{"compound": "amorphous In-Ga-Zn oxide (In:Ga:Zn = 1:4:1)", "system": "Zn atom (neighbours O at 1.89, 1.95, 2.07, 2.21 and 2.43 Å; H at 2.04 Å; nearest metal Ga at 2.81 Å; 2.04 Å from the defect) at interstitial H (charge 0; as H on metal; nearest metals Zn at 2.0 Å, Ga at 2.1 Å, Ga at 2.6 Å, Ga at 2.9 Å and Ga at 3.2 Å)", "method": "DFT-r2SCAN", "remark": "a learned potential made the glass; this form is never the stable one in HSE06", "s-orbital spin population in the atom's PAW sphere [electrons]": -0.007, "p-orbital spin population in the atom's PAW sphere [electrons]": 0.003, "local d spin magnetization in the PAW sphere [electrons]": 0.038}
{"compound": "amorphous In-Zn oxide (In:Zn = 1:1)", "system": "Zn atom (bonded to 4 O at 1.95 to 2.01 Å), defect-free, quenched sample 2", "method": "HSE06 on r2SCAN geometries", "remark": "such values missed their lab check; a learned potential made the glass", "zinc-67 quadrupolar coupling C_Q [MHz]": 33.7}
{"compound": "porous organosilicate glass (SiCOH) with two methyl groups to three Si (modelled as Si27C18O45H54)", "system": "reaction Si-CH3 + H2 → Si-H + CH4 of one molecule with one Si-CH3 bond, at one 1.83 Å bond picked as typical, with the attacked Si bonded to 3 O and 1 C, and the leaving C to 3 H and 1 Si at angles of 110°, 110° and 112° to the bond", "method": "r2SCAN on r2SCAN+rVV10 geometries", "remark": "the same calculation in r2SCAN+rVV10 missed its lab check on reaction energies; the glass is a bond-switching model", "reaction energy (relative to the gas-phase molecule and pristine glass, by-product in the gas phase, negative if exothermic) [eV]": -0.14}
{"compound": "initially bare anatase TiO2(101), after replacing 2.6 O per nm² by 2 Br each", "system": "1.16 nm² cell", "method": "r2SCAN+rVV10", "broken back-bond count per simulation cell": 0.0}